Calculated properties

With r2SCAN meta-GGA, we obtain for N1 Nb1 O5 in P4/nmm, #129 a mass per unit volume of 4.138 g/cm^3, a mean NN distance of 1.490 Å, a length of lattice vector a of 6.158 Å, a unit cell dimension c of 3.955 Å and an average nearest-neighbor distance at the 4-coordinate N site of 1.358 Å.
Calculations on Al5 Cr2 Cu4 In3 in C2, #5 with GGA-PBEsol yield a mass per unit volume of 6.119 g/cm^3, a mean NN distance of 2.552 Å, a length of lattice vector a of 6.065 Å, a unit-cell edge length b of 12.39 Å, a unit cell dimension c of 6.050 Å and a lattice angle β of the conventional cell of 90.69 °.
Calculations on Ag1 Zn5 in Cmmm, #65 with r2SCAN meta-GGA yield a mass per unit volume of 8.233 g/cm^3, a mean NN distance of 2.695 Å, a length of lattice vector a of 3.868 Å, a unit-cell edge length b of 11.82 Å, a unit cell dimension c of 3.837 Å and a closest interatomic contact involving silver of 2.724 Å.
With r2SCAN meta-GGA, we obtain for B1 N6 Sc4 Y1 in P2/m, #10 a mass per unit volume of 4.418 g/cm^3, a mean NN distance of 2.118 Å, a length of lattice vector a of 5.605 Å, a unit-cell edge length b of 3.082 Å, a unit cell dimension c of 7.929 Å and a lattice angle β of the conventional cell of 93.97 °.
With r2SCAN meta-GGA, we obtain for Ni1 O6 Pb1 Te1 in P312, #149 a mass per unit volume of 6.822 g/cm^3, a mean NN distance of 1.957 Å, a length of lattice vector a of 5.036 Å, a unit cell dimension c of 5.424 Å and an average nearest-neighbor distance at the 6-coordinate Ni site of 1.881 Å.
With r2SCAN meta-GGA, we obtain for Ag1 Br6 Fr2 in Fm-3m, #225 a mass per unit volume of 5.426 g/cm^3, a mean NN distance of 2.880 Å, a length of lattice vector a of 10.81 Å and an average first-shell bond length around the Br site of 2.610 Å.
Calculations on Fe2 Mn1 Nb3 in P4/mmm, #123 with GGA-PBEsol yield a mass per unit volume of 8.847 g/cm^3, a mean NN distance of 2.620 Å, a length of lattice vector a of 3.028 Å, a unit cell dimension c of 9.119 Å and an average nearest-neighbor distance at the 8-coordinate Nb site of 2.626 Å.
Calculations on Mg2Hg2STe3 in P3m1 with r2SCAN meta-GGA yield a mass per unit volume of 5.598 g/cm^3, a mean NN distance of 2.690 Å, a length of lattice vector a of 4.502 Å, a unit cell dimension c of 14.62 Å and an average nearest-neighbor distance at the 4-coordinate Mg site of 2.739 Å.